r²SCAN predicts that an In atom (bonded to 6 O; to 5 O without the defect; 2.56 Å from the defect) at interstitial H (charge -1; as a hydroxyl; nearest metals Zn at 2.6 Å, Zn at 2.6 Å, In at 2.6 Å, In at 2.6 Å and Ga at 2.7 Å) in amorphous In-Ga-Zn oxide (In:Ga:Zn = 5:1:3) (remark: not checked against measurements; a learned potential made the glass; metals trap two of the electrons, and in HSE06 such forms are almost never as stable as charge +1; includes a lasting rearrangement of the glass; without the cell's charged background, about 0.2 eV higher per unit of positive charge; with the core hole its sign may differ) has an initial-state In 1s binding-energy shift (relative to its element's mean in the defect-free film) of 0.13 eV and an initial-state In 1s binding-energy shift (relative to the same atom without the defect) of -0.19 eV.

DD-RSH-CAM gives Hf on Zn's site in Zn4SeS3 [P-43m] (an ordered alloy) a distance from the Hf atom to its nearest neighbour, S (charge -1) of 2.45 Å and a displacement of the Hf atom from the lattice site (charge -1) of 0.38 Å.

GGA-PBEsol predicts that a rhodium adatom on silver (100) (remark: the same calculation in r2SCAN+rVV10 missed its lab check on barriers) has a hopping diffusion barrier in the easiest direction of 1.107 eV and a barrier for exchange with a surface atom of 0.546 eV.

r2SCAN on r2SCAN+rVV10 geometries gives the adsorbed product of the step OH* + EtOH → OEt* + H2O on (010) β-Ga2O3 hydroxylated to 5.8 bridging and 5.8 terminal OH/nm² (adsorption density 0.73 nm⁻²) (remark: the product may have lower forms) a shift of the vacuum level by the adsorbate (relative to the adsorbate-free surface) of -0.15 eV.

r²SCAN predicts that an O atom (bonded to 1 Ga and 3 Zn; 3.20 Å from the defect) at an O vacancy holding one H (charge +1; as H on metal; the missing O was bonded to 2 Ga and 1 Zn; nearest metals Ga at 1.8 Å, Zn at 2.0 Å, Ga at 3.1 Å, Ga at 3.5 Å and Zn at 3.6 Å) in gallium zinc oxide (amorphous, 1 Ga per 1 Zn) (remark: such values missed their lab check; a learned potential made the glass; the sign means little, as η is near 1) has a quadrupole coupling C_Q of ¹⁷O of 3.81 MHz and a field-gradient asymmetry η of 0.94.

PBEsol on r2SCAN geometries predicts that K on Au's site in Au [Fm-3m] (remark: not checked against measurements) has a solution energy (against bulk K) of 0.89 eV.

HSE predicts that Mo_Al in wurtzite AlN (charge -1, spin 2, about C1 symmetry, nucleus: Al with 4 N at 1.86 to 1.91 Å, 3.13 Å from the atom with the most spin) (remark: the sign means little, as η is near 1) has a quadrupole coupling eQVzz/h of ²⁷Al of -3.58 MHz and a field-gradient asymmetry η of 0.90.

optB86b-vdW on r2SCAN geometries gives K migration by the vacancy mechanism in Ni2Al3 [P-3m1] (on Al's site, paired with a vacancy of Al) (remark: not checked against measurements; the host rearranges differently round the pair and the lone vacancy) a solute-vacancy binding energy (positive if they attract) of 3.28 eV.

optB88-vdW//rev-vdW-DF2 gives the reaction 8 ZrCpCl3(g) + SiCl4(g) + 20/3 H2(g) → ZrSi(s) + 7 ZrCl4(g) + 20/3 C2H4(g) + 40/3 C2H2(g) (remark: this method missed its lab check, putting depositions too far uphill) an electronic reaction energy of 34.24 eV, a reaction free energy with each gas at 1 bar (200 °C) of 23.53 eV, a reaction free energy with each gas at 1 bar (300 °C) of 21.40 eV and a reaction free energy with each gas at 1 bar (400 °C) of 19.29 eV.

TASK on r2SCAN geometries predicts that In2O3 (space group Ia-3) with 4.17% of the O atoms replaced by S (1.9×10²¹ cm⁻³) (periodic dopants in charge state q = 0, undoped lattice parameters from r2SCAN, w/o SOC) (remark: not checked against measurements) has a shift on doping of the lowest level into which the valence band edge splits of -0.152 eV, a spectral weight of the lowest level into which the valence band edge splits of 14 %, a shift on doping of the second-lowest level into which the valence band edge splits of -0.007 eV, a spectral weight of the second-lowest level into which the valence band edge splits of 69 %, a shift on doping of the third-lowest level into which the valence band edge splits of 0.441 eV and a spectral weight of the third-lowest level into which the valence band edge splits of 10 %.

transition-state theory on PBEsol with r2SCAN+rVV10's prefactor gives a tungsten adatom on osmium (0001) (remark: the same calculation in r2SCAN+rVV10 missed its lab check on barriers) a rate per path of hopping in the easiest direction (25 °C) of 3.5 s⁻¹, a rate per path of hopping in the easiest direction (100 °C) of 850 s⁻¹, a rate per path of hopping in the easiest direction (250 °C) of 440000 s⁻¹ and a rate per path of hopping in the easiest direction (400 °C) of 1.4e+07 s⁻¹.

transition-state theory on ωB97M-V//r2SCAN+rVV10 with a CCSD(T) cluster correction gives the reaction Ge-H* + GaMe3 → Ge-GaMe2* + CH4 (ligand exchange on a hydrogen-ended surface) on H-terminated Ge(100)-(2×1) with one H per dimer atom (1.28 nm² surface cell) (remark: not checked against measurements) a log10 of the rate of crossing the barrier in s⁻¹ (from the gas at 1 Torr, per free site, 100 °C) of -8.3, a log10 of the rate of crossing the barrier in s⁻¹ (from the gas at 1 Torr, per free site, 200 °C) of -6.5, a log10 of the rate of crossing the barrier in s⁻¹ (from the gas at 1 Torr, per free site, 300 °C) of -5.3, a log10 of the rate of crossing the barrier in s⁻¹ (from the gas at 1 Torr, per free site, 400 °C) of -4.4, a log10 of the rate constant of crossing the barrier in s⁻¹ (from the adsorbed state, 100 °C) of -2.8 and a log10 of the rate constant of crossing the barrier in s⁻¹ (from the adsorbed state, 200 °C) of 0.5.

rev-vdW-DF2 predicts that Cl transfer to the surface (SiH2Cl2* → SiH2Cl* + Cl*) on the Si-terminated NbSi2(10-12) slab with a preadsorbed Nb layer of 16.9 atoms nm⁻² (surface cell area 1.53 nm²) (remark: this method missed its lab check on clean surfaces' barriers; the surface itself rearranges; an adsorbed state may be short-lived; it may split as it lands; the layer has a lower arrangement that the search missed; the layer is metastable; further bonds break past the saddle) has an activation barrier from the adsorbed reactant of 0.01 eV.

ωB97M-V//ωB97X-D3(BJ) predicts that the gas-phase abstraction Rh(EtCp)(CO)2 + H → Rh(cyclo[C(CHCH3)CHCHCHCH])(CO)2 + H2 has a Eckart tunneling factor at the highest transition state (100 °C) of 3.4, a Eckart tunneling factor at the highest transition state (200 °C) of 2.1, a Eckart tunneling factor at the highest transition state (300 °C) of 1.7 and a Eckart tunneling factor at the highest transition state (400 °C) of 1.5.

r2SCAN+rVV10 predicts that the reaction Ge-Ge + HCl → Ge-Cl + H-Ge of one molecule with one Ge-Ge bond in GeSe glass (representative site, bond length 2.47 Å, first shell of attacked Ge: 2 Se + 2 Ge, first shell of leaving Ge: 2 Se + 2 Ge at 91°, 102°, 151° to the bond) (remark: a learned potential made the glass) has a theoretical gap of the cell at Γ (before the molecule comes) of 0.94 eV, a theoretical gap of the cell at Γ (with the molecule beside it, before it reacts) of 0.95 eV and a theoretical gap of the cell at Γ (in the product) of 0.83 eV.

HSE gives Cl on C's site next to Ti on Si's site in 4H-SiC [P63mc] (4H polytype, charge +2, spin 1/2, on the quasi-cubic site of C and the quasi-cubic site of Si, about Cs symmetry, nucleus: Ti with 4 C at 1.96 to 2.34 Å, 1 Cl at 2.42 Å and 1 Si at 2.62 Å, part of the defect and with the most spin) (remark: not checked against measurements) a quadrupole coupling eQVzz/h of ⁴⁷Ti of 51.6 MHz and a field-gradient asymmetry η of 0.52.